First-principles data

When UO3 (orthorhombic) is measured, the formation enthalpy is -1223.8 kJ/mol (298 K).
Task: estimate the r2SCAN+rVV10 result for UO$_{3}$ (Cmcm).
Answer: E$_{f}$ -3.15 eV/atom

Q: What does r2SCAN+U give for FeMnYSrO$_{6}$ (Pc)?
A: The E$_{f}$ is -2.70 eV/atom.

In the lab, BaS (Fm-3m) shows a formation enthalpy of -460.2 kJ/mol (298.15 K).
Task: estimate the r2SCAN+rVV10 result for BaS (Cmcm).
Answer: E$_{f}$ -2.33 eV/atom

Q: What does DFT-PBE give for AuCu3-type Pd$_{3}$Sc?
A: The E$_{f}$ is -0.85 eV/atom.

Q: What does DFT-r2SCAN give for Cu$_{3}$Ba$_{2}$O$_{6}$ (Pmmm)?
A: The E$_{f}$ is -1.58 eV/atom.

Task: estimate the DFT-r2SCAN result for Cu$_{4}$NaS$_{4}$ (R$\bar{3}$m).
Answer: E$_{f}$ -0.47 eV/atom

Task: estimate the DFT-r2SCAN result for GaIrOsMn (F$\bar{4}$3m).
Answer: E$_{f}$ -0.29 eV/atom

Task: estimate the DFT-r2SCAN result for Cu2ZnTcO6 (P1).
Answer: E$_{f}$ -1.17 eV/atom

Task: estimate the DFT-r2SCAN result for Rh$_{3}$Os$_{2}$Y$_{2}$B$_{4}$ (Fmmm).
Answer: E$_{f}$ -0.65 eV/atom

Q: What does DFT-r2SCAN give for Al$_{2}$PdMg (Cmcm)?
A: The E$_{f}$ is -0.54 eV/atom.

Task: estimate the r2SCAN+rVV10 result for CsPdF5 (P21).
Answer: E$_{f}$ -2.06 eV/atom

Q: What does r2SCAN+rVV10 give for ordered Li$_{2}$Sr$_{0.5}$Ca$_{0.5}$Si (R$\bar{3}$m)?
A: The E$_{f}$ is -0.34 eV/atom.